compound, system, method, remark, shortest Au-Au distance within the cluster [Å], shortest distance to a surface H atom [Å], net Bader charge on the cluster [e], net Hirshfeld spin moment on the cluster [μB], adhesion energy against the free cluster frozen in this shape (positive if bound) [eV]
"a 4-atom Au cluster on Si(111), with one CH3 on each top Si atom", lowest heaped or upright form, r²SCAN+rVV10, may include a change of the surface itself, 2.50, 2.01, -0.16, 0.0, 1.31